First-principles data

| Compound | Space group | System | Theory | Remark | Formation energy [eV] |
|---|---|---|---|---|---|
| Au2Cu4Sn3Bi3 | P3m1 | neutral copper monovacancy (V_Cu) (site 1 of 4), 36-atom supercell, referenced to the pure elements | MS-B86bl | doubtful: it includes the strain energy of another functional's geometry | 0.27 |